Calculated properties

reaction Rh(CH2CHCHCH2)(Cp)* → Rh(Cp)* + CH2CHCHCH2* on Rh(211) precovered with 7.9 NH per nm², surface cell area 1.78 nm² | rev-vdW-DF2 (remark: this method missed its lab check on clean surfaces' barriers; it binds differently on the clean surface) | energy of the transition state less that on the clean surface, both relative to the gas: 3.45 eV
non-crystalline In-Ga oxide of metal composition In:Ga = 2:1, In atom (bonded to 6 O; 3.81 Å from the defect) at an O vacancy (charge 0; the missing O was bonded to 2 In and 1 Ga; nearest metals Ga at 1.6 Å, In at 1.9 Å, In at 2.6 Å, Ga at 3.1 Å and In at 3.6 Å) | DFT (r2SCAN) (remark: not checked against measurements; a learned potential made the glass; with the core hole its sign may differ) | initial-state In 1s binding-energy shift (relative to its element's mean in the defect-free film): 0.32 eV | initial-state In 1s binding-energy shift (relative to the same atom without the defect): 0.06 eV
MgCp2 adsorbed on hydroxylated monoclinic HfO2(001), with 7.6 bridging OH per nm², coverage 0.95 per nm², intact | r2SCAN+rVV10 (remark: partly dissociated, with a bond stretched by over 18%) | shortest bond from adsorbate Mg to surface O: 2.06 Å | largest change in Mg-C bond length on adsorption: 1.411 Å | largest change in C-C bond length on adsorption: -0.015 Å
β-Si₃N₄(0001) surface terminated with 6.0 NH₂ and 6.0 NH per nm², band of the Si-N stretch of NH2 bonded to Hf and Si (mixed with the motion of the slab's own bonds; 5 modes per cell) at the reacting site before the step N-HfCl3* + N2H4 → N-HfCl2(NHNH2)* + HCl (earlier: HfCl4 binds at N-H and loses Cl as HCl), cell area 1.5 nm² | r2SCAN+rVV10 (remark: such values missed their lab check in r2SCAN+rVV10) | harmonic wavenumber of the band's lowest mode: 768 cm-1 | harmonic wavenumber of the band's highest mode: 841 cm-1 | harmonic wavenumber (as seen by a field normal to the surface): 829 cm-1 | harmonic wavenumber (as seen by a field parallel to the surface): 784 cm-1
molybdenum disilicide (I4/mmm, No. 139), Coᵢ migration | PBEsol on r2SCAN geometries (remark: not checked against measurements) | migration barrier (within the (001) plane): 3.33 eV | upper bound on the migration barrier (in all three dimensions): 3.59 eV
clean (111) surface of iridium, band of the Ir-C stretch of CH2 bonded to C and Ir (2 modes per cell) at the reacting site after the step ZnEt* → Zn* + Et* (earlier: ZnEt2 dissociates at its bond to Et), cell area 1.0 nm² | DFT (PBEsol) (remark: such values missed their lab check in r2SCAN+rVV10; the product may have lower forms) | harmonic wavenumber (intensity-weighted mean): 478 cm-1
non-crystalline Ga-Zn oxide of metal composition Ga:Zn = 2:1, Ga atom (bonded to 4 O; 3.62 Å from the defect) at an O vacancy (charge +2; the missing O was bonded to 3 Ga; nearest metals Ga at 1.9 Å, Ga at 1.9 Å, Ga at 2.1 Å, Ga at 3.2 Å and Zn at 3.5 Å) | DFT (r2SCAN) (remark: not checked against measurements; a learned potential made the glass; includes a lasting rearrangement of the glass; without the cell's charged background, about 0.2 eV higher per unit of positive charge; with the core hole its sign may differ) | initial-state Ga 1s binding-energy shift (relative to its element's mean in the defect-free film): 0.58 eV | initial-state Ga 1s binding-energy shift (relative to the same atom without the defect): 0.44 eV
Cl interstitial in an amorphous Ga-Zn mixed oxide (Ga:Zn = 1:2 by moles of metal) | DFT (r2SCAN) (remark: a learned potential made the glass; not checked against measurements; a lower hop is often missed; one hop doesn't show how mobile it is) | standard deviation over sites of the lowest single-hop barrier (charge -1, Cl moves to another place): 0.36 eV
unfunctionalized TiN(100), ordered monolayer of the alkyne C20H38 (R-C≡CH → RCC* + ½ H2, R = octadecyl) | r2SCAN+rVV10 on rev-vdW-DF2 geometries (remark: this kind of calculation missed its lab check) | packing density with the lowest energy per molecule (out of 3.2, 3.74 and 4.48): 3.20 molecules/nm²
gallium(III) arsenide (F-43m, No. 216), Bi on As's site at the perfect screw dislocation, Burgers vector 1/2⟨110⟩, line along ⟨110⟩, core structure: glide set, reconstructed with a double period, one defect per 16.0 Å of line | dielectric-dependent r2SCAN hybrid on r2SCAN geometries (remark: the same calculation in r2SCAN missed its lab check in Si) | binding energy to the dislocation (positive if they attract, charge 0): 0.53 eV
reaction NiCp2* → Ni(cyclo[CCHCHCHCH])(Cp)* + H* on Ni/Si-terminated NiSi(111) precovered with 7.8 Ni per nm², surface cell area 1.54 nm² | harmonic transition-state theory on RPBE//rev-vdW-DF2 (remark: the barrier may be far too high, as the path may not begin at the reactant's lowest pose; may be too fast, as any rise to the separated fragments isn't counted) | log10 of the reaction probability per collision from the gas (300 °C): -3.0
Au (Fm-3m), dissolved Hf | PBEsol on r2SCAN geometries (remark: the same calculation in r2SCAN missed its lab check on differences between solutes) | equilibrium activation energy of diffusion by vacancies, from its most stable site: 2.13 eV
monoclinic zirconium oxide (P2₁/c, No. 14), Sc_Zr | DD-RSH-CAM (remark: less sure for a partly filled d or f shell; this method missed its lab check) | transition level above valence band (+1/-1): 1.71 eV | transition level below conduction band (+1/-1): 4.62 eV
vacancy on the Ga site near the interface of SiO₂ on both polar surfaces of Al₀.₂₅Ga₀.₇₅N, 3.2 Å into the Al₀.₂₅Ga₀.₇₅N from interface 1, the metal face, (0001), of Al₀.₂₅Ga₀.₇₅N against SiO₂, site bonded to 4 N | hybrid DFT (HSE06) (remark: one site in one model; not converged with the cell's size; this method missed its lab check) | effective correlation energy U (charge -2): 0.84 eV
wurtzite AlN (P63mc), Hg on Al's site, charge 0, spin 1/2, about C3v symmetry, nucleus: N with 4 Al at 1.89 Å, 2.86 Å from the atom with the most spin, mean of 3 alike | DD-PBE0 on HSE06 geometries | isotropic ¹⁴N hyperfine coupling a: 2.89 MHz | axial ¹⁴N hyperfine coupling b (A∥ = a + 2b): 2.11 MHz | quadrupole coupling eQVzz/h of ¹⁴N: -0.08 MHz | net spin on the atom (in its Voronoi cell): 0.037 electrons
Mo(111) with one Mo atom 5.2 Å below the surface replaced by S | r2SCAN+rVV10 on rescaled rev-vdW-DF2 geometries (remark: the same calculation in rev-vdW-DF2 missed its lab check on pure metals) | substitution energy (S taken from gaseous H2S minus H2, Mo returned to solid Mo): 1.68 eV
gaseous SeMeCl, name: chloro(methyl)selenium | binary-encounter-Bethe (BEB) theory on G0W0 levels//ωB97X-D3(BJ) (remark: not checked against measurements) | total electron-impact ionization cross section at 10 eV: 0.254 Å² | total electron-impact ionization cross section at 12 eV: 0.796 Å² | total electron-impact ionization cross section at 15 eV: 2.23 Å² | total electron-impact ionization cross section at 20 eV: 4.90 Å² | total electron-impact ionization cross section at 30 eV: 8.40 Å² | total electron-impact ionization cross section at 50 eV: 10.9 Å²
(0001) face of bare rhenium, ordered monolayer of the phosphonic acid C4H11O3P (R-PO(OH)2 → RPO3H* + ½ H2, R = butyl), 3.81 × 10¹⁴ molecules/cm², 1 per cell | rev-vdW-DF2 (remark: this kind of calculation missed its lab check) | monolayer thickness (from the uncoated surface's top atom to the molecules', not counting H): 6.7 Å
CH₂CNH adspecies on the Al termination of NiAl(100) | RPBE//rev-vdW-DF2 (remark: the same calculation in rev-vdW-DF2 missed its lab check) | adsorption energy (negative if bound): -2.59 eV | formation energy (against CH4(g), NH3(g) and H2(g)): 1.84 eV
wurtzite GaN co-doped with Mg (12.5% of cation sites) and Sn (12.5% of cation sites), stress-free, Ga₃₆Mg₆Sn₆N₄₈ SQS supercell, one configuration | r2SCAN+rVV10 | mean Born effective charge of Ga (perpendicular to c): 2.66 e | mean Born effective charge of Ga (along c): 2.78 e | mean Born effective charge of Sn (perpendicular to c): 3.25 e | mean Born effective charge of Sn (along c): 3.44 e | mean Born effective charge of Mg (perpendicular to c): 1.85 e | mean Born effective charge of Mg (along c): 2.01 e
antipolar orthorhombic (Pbca) HfO2 with La on 12.5% of the cation sites and compensating vacancies on 3.12% of the O sites, with the dopants filling adjacent cation planes in turn, normal to the polar phase's c axis, stress-free, Hf28La4O62 cell | HSE06 on r2SCAN+rVV10 geometries (remark: not checked against measurements; the polar phase is strongly distorted) | highest filled level relative to the polar Pca21 phase's (aligned at the anions): -0.04 eV | lowest empty level relative to the polar Pca21 phase's (aligned at the anions): 0.19 eV
gaseous Pt(MeCp)HMe2, name: hydridodimethyl(methylcyclopentadienyl)platinum | G0W0@ωB97X-D3(BJ)//ωB97X-D3(BJ) (remark: not checked against measurements) | binding energy of occupied level 19 (counted from the highest, with levels of like energy grouped): 21.7 eV | binding energy of occupied level 20 (counted from the highest, with levels of like energy grouped): 21.8 eV | binding energy of occupied level 21 (counted from the highest, with levels of like energy grouped): 22.7 eV | binding energy of occupied level 22 (counted from the highest, with levels of like energy grouped): 24.2 eV | binding energy of occupied level 23 (counted from the highest, with levels of like energy grouped): 27.3 eV
clean (110)-oriented In₀.₅Ga₀.₅As surface, surface Ga atom (bonded to 3 As, and to O of the adsorbate; 0.4 Å below the adsorbate-free surface's top heavy atom) beside reacted H2O2 (split into OH (on As) and OH (on Ga)), θ = 0.69 nm⁻² | PBEsol ΔSCF on r2SCAN+rVV10 geometries (remark: its lab check passed, but had no case like this; the alloy is an ordered stand-in; other products may be lower) | core-level Ga 2p3/2 binding-energy shift (relative to the substrate's own line): -0.42 eV
clean 4H-SiC(11-20) surface, C atom (in CH3O; bonded to 3 H and O) of reacted MeOH (split into CH3O (on Si) and H (on C)), θ = 0.93 nm⁻² | r2SCAN on r2SCAN+rVV10 geometries (remark: other products may be lower) | Bader charge of C (ground state): 0.46 e | Bader charge of C (with the core hole, counting its charge): -0.56 e | adsorbate's gain of Bader electrons with the core hole (which overstates the charge transfer): 0.16
reaction Co(Me-amd)2* → Co(CH3NC(CH3)NCH2)(Me-amd)* + H* on Co/Si-terminated CoSi(100) precovered with 5.1 CH3 per nm², 1.56 nm² cell, Me-amd: N,N'-dimethylacetamidinate | harmonic transition-state theory on rev-vdW-DF2 (remark: this method missed its lab check on clean surfaces' barriers; may be too fast, as any rise to the separated fragments isn't counted) | log10 of the forward rate constant in s⁻¹ (200 °C): 2.1 | log10 of the forward rate constant in s⁻¹ (300 °C): 3.9 | log10 of the forward rate constant in s⁻¹ (400 °C): 5.2 | log10 of the reaction probability per collision from the gas (300 °C, if the layer doesn't block it): 0.0
zinc blende gallium antimonide, Cu_Ga, most favourable atomic arrangement for each defect charge | DD-r2SCAN (remark: not checked against measurements) | isotropic principal value of the elastic dipole (positive if it expands the crystal) (charge -2, Fermi level at the valence band top): -2.7 eV
a-HfO₂/a-SiO₂ between TiN(001) electrodes with 1.7 extra O atoms per nm², O vacancy (4.1 Å into the amorphous SiO2 from the electrode's outer plane; nearest its centre are Si at 1.3 Å, Si at 1.5 Å and O at 2.4 Å) in a stack | PBEsol on r2SCAN geometries (remark: atoms' shifts narrowly missed their lab check; one small model of the interface; the stack has a lower, rebuilt form) | initial-state Si 2p binding-energy shift caused by the defect (one atom 4.1 Å from the defect's centre): 0.01 eV | initial-state Si 2p binding-energy shift caused by the defect (one atom 4.2 Å from the defect's centre): 0.05 eV | initial-state O 1s binding-energy shift caused by the defect (one atom 4.3 Å from the defect's centre): -0.01 eV
gaseous SbCl2(OSiMe3), name: dichloro(trimethylsiloxo)antimony | G0W0@ωB97X-D3(BJ)//ωB97X-D3(BJ) (remark: not checked against measurements) | binding energy of occupied level 2 (counted from the highest, with levels of like energy grouped): 10.7 eV | binding energy of occupied level 3 (counted from the highest, with levels of like energy grouped): 11.5 eV | binding energy of occupied level 4 (counted from the highest, with levels of like energy grouped): 11.7 eV | binding energy of occupied level 5 (counted from the highest, with levels of like energy grouped): 11.9 eV | binding energy of occupied level 6 (counted from the highest, with levels of like energy grouped): 12.4 eV | binding energy of occupied level 7 (counted from the highest, with levels of like energy grouped): 12.4 eV
amorphous In-Zn oxide (In:Zn = 1:2), Zn atom (bonded to 4 O; 3.37 Å from the defect) at an O vacancy holding one H (charge -1; as H on metal; the missing O was bonded to 3 In and 1 Zn; nearest metals In at 2.2 Å, In at 2.2 Å, Zn at 2.3 Å, In at 2.3 Å and In at 3.1 Å) | HSE06 on r2SCAN geometries (remark: such values missed their lab check; a learned potential made the glass; it may ionize in a larger cell; metals trap two of the electrons, and in HSE06 such forms are almost never as stable as charge +1) | quadrupole coupling C_Q of ⁶⁷Zn: 25.9 MHz
GaAl3P4 (P-43m), Ca on Al's site, an ordered alloy, in the growth that favours it most, with chemical potentials relative to the elements of -2.4 eV for Ca and -1.25 eV for Al | r2SCAN with HSE06 band edges (remark: not converged with the cell's size; not checked against measurements) | formation energy with Fermi level at valence band top (charge -1): 3.49 eV | formation energy with Fermi level in mid gap: 2.33 eV
second TS in the oxidation of the In-As linkage of the In(OH)₂(H₂O)-AsH₂ InAs cluster by H₂O₂ in aqueous solution, 2 further explicit waters, etchant at 1 mol/L, multistep oxidation; at this point: As-O forms, In-As breaks, O-O breaks and H transfer | ωB97M-V/SMD//B3LYP-D4 (remark: probably too high, as this functional overestimates saddles with a long O-O bond) | In-As Wiberg bond order (bond to the leaving group): 0.53 | intrinsic atomic orbital charge on the central In: 1.41 e | intrinsic atomic orbital charge on the leaving As: -0.12 e
hydroxylated (101) face of α-cristobalite SiO₂ with 4.9 OH nm⁻² present as single silanols, band of the symmetric C-H stretch of CH2 bonded to C and N (mixed with the symmetric C-H stretch of CH3 bonded to C; one mode per cell) at the reacting site after the step O-H* + SiMe3(NEt2) → O-SiMe2(NEt2)* + CH4, cell area 1.6 nm² | rev-vdW-DF2 (remark: the product may have lower forms) | mean length of the stretching bonds: 1.104 Å